- rhombohedral yttrium oxyfluoride, B substituting for F (B$_{\mathrm{F}}$): DFT-HSE06 (remark: the host's gap may be too narrow) (+4/+2) charge transition level above the VBM 4.20 eV, (+4/+2) charge transition level below the CBM 2.43 eV, (0/−2) charge transition level above the VBM 5.17 eV, (0/−2) charge transition level below the CBM 1.46 eV
- amorphous InGaZnO4, O atom (bonded to 2 In and 1 Ga; 2.77 Å from the defect) at interstitial H (charge -1; as H on metal; nearest metals Ga at 1.6 Å, Zn at 2.0 Å, Ga at 2.8 Å, In at 3.0 Å and Ga at 3.3 Å): DFT-r2SCAN (remark: not checked against measurements; a learned potential made the glass; usually not the lowest form at this charge; includes a lasting rearrangement of the glass; without the cell's charged background, about 0.2 eV higher per unit of positive charge; with the core hole its sign may differ) initial-state O 1s core-level shift (CLS) from the mean O binding energy in the defect-free film 0.10 eV, change in the atom's initial-state O 1s binding energy on introducing the defect 0.27 eV
- gaseous Mo(OAc)2, name: bis(acetato)molybdenum: B2GP-PLYP-D3(BJ)//ωB97X-D3(BJ) (remark: not checked against measurements; spin-contaminated) EA_v 0.01 eV
- MoSi$_{2}$ (molybdenum disilicide) (space group I4/mmm, No. 139), Sb substituting for Mo (Sb$_{\mathrm{Mo}}$): PBEsol + defect scattering theory (remark: not checked against measurements; only the initial slope, as a whole at.% may add far less; may not be converged with the cell's size) Δρ$_{0}$,avg/c in the dilute limit 397 μΩ cm per at.%